Computed values

Compound & Symmetry & Case & Functional & VBM depth below vacuum [eV] & experiment \\
\hline
zinc sulfide ZnS & P6222 & (10-12) surface & r2SCAN+rVV10 & 6.24 & ZnS (phase not stated): ionisation energy 7.5 eV \\
strontium zirconium oxide Sr4Zr3O10 & Fmm2 & (010) surface & r2SCAN & 4.67 & - \\